Computed values

B3 BeTe by r2SCAN0 → calculated minimum direct band gap 5.38 eV; vs experiment: smallest direct gap 4.1 eV (zinc blende, 300 K, optical reflection)
rock salt YbSe by r2SCAN+rVV10 → stiffness matrix element C33 160 GPa, stiffness matrix element C44 32.8 GPa, stiffness matrix element C66 32.8 GPa